Simulation summary

r²SCAN predicts that an O atom (bonded to 2 In and 1 Zn; to 3 In without the defect; 2.87 Å from the defect) at an O vacancy holding one H (charge -1; as H on metal; the missing O was bonded to 3 In and 1 Ga; nearest metals Ga at 1.9 Å, In at 2.6 Å, In at 2.7 Å, In at 3.1 Å and Ga at 3.2 Å) in underdense amorphous InGaZnO₄ of density 5.53 g/cm³ (remark: not checked against measurements; a learned potential made the glass; metals trap two of the electrons, and in HSE06 such forms are almost never as stable as charge +1; includes a lasting rearrangement of the glass; without the cell's charged background, about 0.2 eV higher per unit of positive charge; with the core hole its sign may differ) has an initial-state O 1s binding-energy shift (relative to its element's mean in the defect-free film) of -0.21 eV and an initial-state O 1s binding-energy shift (relative to the same atom without the defect) of 0.20 eV.